First-principles data

Within LDA on r2SCAN+rVV10 geometries, a freestanding (111) film of cubic-phase CeO2 (fluorite, space group Fm-3m) with a thickness of 6 cation layers (1×2 in-plane supercell, bare slab, 2 Y replacing Ce plus 1 O vacancy in a 102 Å² cell, dopants in the film's middle layers) (remark: not checked against measurements) is found to have a solution energy (taking up bixbyite Y2O3 and giving off fluorite CeO2) of 0.401 eV per Y and a magnitude of the doping-induced change in the vacuum-level step of 0.10 eV. Within r2SCAN on r2SCAN+rVV10 geometries, a free-standing (111) slab of polar orthorhombic (Pca21) Hf0.5Zr0.5O2 with 6 cation layers (polarization along c, alternating Hf and Zr planes, 1×2 surface cell, 2 × (OH⁻ on +P, H⁺ on −P), 2 Y on Hf sites and 1 O vacancy per 91 Å² cell, dopants mid-film) (remark: not checked against measurements) is found to have a solution energy relative to bixbyite Y2O3 and monoclinic HfO2 of 0.646 eV per Y. Within one-shot HSE06 on r2SCAN+rVV10 orbitals and geometries, a free-standing (111) slab of monoclinic (P21/c) HfO2 with 6 cation layers (clean surfaces, 2 Y substituting for Hf and 1 O vacancy per 49 Å² cell, dopants in the subsurface (second) cation layer) (remark: not checked against measurements) is found to have a solution energy relative to bixbyite Y2O3 and monoclinic HfO2 of 0.103 eV per Y. Within LDA on r2SCAN+rVV10 geometries, a freestanding anatase-phase (I41/amd) TiO2 nanosheet with (101) faces and 6 cation layers (2×1 cell, bare, 2 Y on Ti sites and 1 O vacancy per 39 Å² cell, dopants in the outermost cation layer) (remark: not checked against measurements) is found to have a solution energy (taking up bixbyite Y2O3 and giving off rutile TiO2) of 0.747 eV per Y and a vacuum-level step change ΔΔE_vac (doped minus undoped, dopant side minus opposite side) of -1.21 eV. a free-standing (0001) film of 7 cation layers cut from wurtzite (P63mc) AlN (2×2 cell, with 3 × (OH⁻ added on the positive face and H⁺ added on the negative face), doped with 1 Y for Al per 33 Å² cell, dopants in the outermost cation layer at the polarization's positive face) was studied in PBEsol on r2SCAN+rVV10 geometries (remark: not checked against measurements; includes a lasting rearrangement of the host), where its solution energy (taking up rock-salt YN and giving off wurtzite AlN) equals -0.870 eV per Y. a free-standing (111) slab of monoclinic (P21/c) ZrO2 with 6 cation layers (yttrium doping in the innermost layers, 2 Y in place of Zr plus 1 O vacancy per 49 Å², bare surfaces) was studied in r2SCAN on r2SCAN+rVV10 geometries (remark: not checked against measurements), where its solution energy relative to bixbyite Y2O3 and monoclinic ZrO2 equals 0.658 eV per Y and its magnitude of the doping-induced change in the vacuum-level step equals 0.24 eV.